| crystal | symmetry | system | theory | remark | result |
|---|---|---|---|---|---|
| aluminium nitride (AlN) | P63mc | (11-22) face, wurtzite structure, 18.4 Å slab, relaxed in the 1×1 cell, a corrugated cut whose sides interlock by 0.31 Å, with Al outermost on one side and N on the other, on the side cut with N outermost, for the Al atom 0.19 Å below the outermost atom | r²SCAN | may depend on the slab's thickness | out-of-plane displacement Δz from the bulk site (positive outward) -0.21 angstrom; magnitude of the lateral shift from the unrelaxed bulk position 0.21 angstrom; net Bader charge 2.31 e; closest Al-N contact 1.784 angstrom; local magnetic moment 0.01 μ_B |
| cobalt metal (Co) | Fm-3m | [11-2]-oriented open step edge on the (111) face, vicinal (132), 4.9 Å terraces, step height 1 ML, no reconstruction, Co site with CN = 6 for r_cut = 2.94 Å | GGA-PBEsol | - | outward relaxation perpendicular to the vicinal surface relative to the bulk-terminated position -0.13 angstrom; mean bond strain with respect to the bulk crystal -2.9 %; centre of the occupied d band (εd − EF) -2.06 eV; local magnetic moment 1.89 μ_B |
| Cu3Pd(100) surface | Pm-3m | L12 structure, 18.4 Å slab, relaxed in the 1×1 cell, cut between atomic planes 1.84 Å apart, with Cu outermost on one side and Cu and Pd on the other, on the side cut with Cu and Pd outermost, for the Cu atom 0.14 Å below the outermost atom | r²SCAN | - | out-of-plane displacement Δz from the bulk site (positive outward) -0.11 angstrom; magnitude of the lateral shift from the unrelaxed bulk position 0.00 angstrom; net Bader charge 0.11 e; nearest-neighbour Cu-Cu distance 2.503 angstrom |